CaMg6Zn6 [P6/mmm] by DFT (r2SCAN) -> plasma frequency 5.19 eV, rms Fermi velocity 7.99 ×10⁵ m/s, resistivity times mean free path 15.5 ×10⁻¹⁶ Ω m², lowest plasma frequency 4.88 eV, highest plasma frequency 5.34 eV, resistivity times mean free path along best axis 15.1 ×10⁻¹⁶ Ω m²
monoclinic Ga$_{5}$Zn$_{2}$Ti$_{5}$ [C2/m] by DFT (r2SCAN) -> plasma frequency 2.18 eV, rms Fermi velocity 2.48 ×10⁵ m/s, resistivity times mean free path 28.2 ×10⁻¹⁶ Ω m², lowest plasma frequency 1.66 eV, highest plasma frequency 2.81 eV, resistivity times mean free path along best axis 18.9 ×10⁻¹⁶ Ω m²
triclinic AuPd$_{7}$La$_{4}$ [P$\bar{1}$] by DFT (r2SCAN) -> plasma frequency 2.22 eV, rms Fermi velocity 3.01 ×10⁵ m/s, resistivity times mean free path 33.1 ×10⁻¹⁶ Ω m², lowest plasma frequency 1.80 eV, highest plasma frequency 2.57 eV, resistivity times mean free path along best axis 25.1 ×10⁻¹⁶ Ω m²
orthorhombic Al$_{2}$Ga$_{9}$Ca$_{3}$ [Immm] by DFT (r2SCAN) -> plasma frequency 5.23 eV, rms Fermi velocity 7.94 ×10⁵ m/s, resistivity times mean free path 15.4 ×10⁻¹⁶ Ω m², lowest plasma frequency 4.89 eV, highest plasma frequency 5.51 eV, resistivity times mean free path along best axis 14.4 ×10⁻¹⁶ Ω m²
triclinic Bi$_{2}$GaMg$_{4}$ [P1] by DFT (r2SCAN) -> plasma frequency 2.01 eV, rms Fermi velocity 4.82 ×10⁵ m/s, resistivity times mean free path 65.5 ×10⁻¹⁶ Ω m², lowest plasma frequency 1.32 eV, highest plasma frequency 2.75 eV, resistivity times mean free path along best axis 40.2 ×10⁻¹⁶ Ω m²
monoclinic NiNb$_{2}$Se$_{6}$ [C2/m] by r²SCAN+rVV10 -> plasma frequency 1.98 eV, rms Fermi velocity 4.09 ×10⁵ m/s, resistivity times mean free path 55.3 ×10⁻¹⁶ Ω m², lowest plasma frequency 0.41 eV, highest plasma frequency 3.22 eV, resistivity times mean free path along best axis 22.1 ×10⁻¹⁶ Ω m²
Y2Au4Ga3Al [P-4m2] by DFT (r2SCAN) -> plasma frequency 5.64 eV, rms Fermi velocity 7.53 ×10⁵ m/s, resistivity times mean free path 12.3 ×10⁻¹⁶ Ω m², lowest plasma frequency 5.31 eV, highest plasma frequency 5.80 eV, resistivity times mean free path along best axis 11.5 ×10⁻¹⁶ Ω m²
hexagonal GaInPd$_{2}$Ti$_{2}$ [P$\bar{6}$m2] by DFT (r2SCAN) -> plasma frequency 2.64 eV, rms Fermi velocity 2.75 ×10⁵ m/s, resistivity times mean free path 21.2 ×10⁻¹⁶ Ω m², lowest plasma frequency 2.61 eV, highest plasma frequency 2.66 eV, resistivity times mean free path along best axis 20.1 ×10⁻¹⁶ Ω m²
Sr5Ga2 [Ibam] by DFT (r2SCAN) -> plasma frequency 0.54 eV, rms Fermi velocity 1.98 ×10⁵ m/s, resistivity times mean free path 382 ×10⁻¹⁶ Ω m², lowest plasma frequency 0.38 eV, highest plasma frequency 0.67 eV, resistivity times mean free path along best axis 265 ×10⁻¹⁶ Ω m²
trigonal Ru$_{2}$MgO$_{6}$ [P321] by DFT (r2SCAN) -> plasma frequency 0.56 eV, rms Fermi velocity 1.37 ×10⁵ m/s, resistivity times mean free path 239 ×10⁻¹⁶ Ω m², lowest plasma frequency 0.48 eV, highest plasma frequency 0.69 eV, resistivity times mean free path along best axis 150 ×10⁻¹⁶ Ω m²
triclinic NbTi$_{3}$Hf [P$\bar{1}$] by DFT (r2SCAN) -> plasma frequency 2.48 eV, rms Fermi velocity 1.92 ×10⁵ m/s, resistivity times mean free path 16.8 ×10⁻¹⁶ Ω m², lowest plasma frequency 2.01 eV, highest plasma frequency 2.77 eV, resistivity times mean free path along best axis 14.4 ×10⁻¹⁶ Ω m²
MgNbPtCu [F-43m] by DFT (r2SCAN) -> plasma frequency 1.43 eV, rms Fermi velocity 2.31 ×10⁵ m/s, resistivity times mean free path 70.1 ×10⁻¹⁶ Ω m²
hexagonal Cd$_{2}$Ho [P6/mmm] by DFT (r2SCAN) -> plasma frequency 5.54 eV, rms Fermi velocity 6.64 ×10⁵ m/s, resistivity times mean free path 11.4 ×10⁻¹⁶ Ω m², lowest plasma frequency 4.92 eV, highest plasma frequency 6.61 eV, resistivity times mean free path along best axis 7.82 ×10⁻¹⁶ Ω m²
tetragonal InZr$_{3}$ [I4/mmm] by DFT (r2SCAN) -> plasma frequency 3.69 eV, rms Fermi velocity 3.69 ×10⁵ m/s, resistivity times mean free path 14.6 ×10⁻¹⁶ Ω m², lowest plasma frequency 2.29 eV, highest plasma frequency 4.21 eV, resistivity times mean free path along best axis 11.4 ×10⁻¹⁶ Ω m²
monoclinic GaSr$_{2}$Ge$_{6}$ [C2/m] by DFT (r2SCAN) -> plasma frequency 2.61 eV, rms Fermi velocity 5.74 ×10⁵ m/s, resistivity times mean free path 44.1 ×10⁻¹⁶ Ω m², lowest plasma frequency 1.40 eV, highest plasma frequency 3.52 eV, resistivity times mean free path along best axis 26.5 ×10⁻¹⁶ Ω m²
tetragonal AlPt$_{3}$ [P4/mbm] by DFT (r2SCAN) -> plasma frequency 3.82 eV, rms Fermi velocity 3.94 ×10⁵ m/s, resistivity times mean free path 14.4 ×10⁻¹⁶ Ω m², lowest plasma frequency 3.32 eV, highest plasma frequency 4.04 eV, resistivity times mean free path along best axis 12.9 ×10⁻¹⁶ Ω m²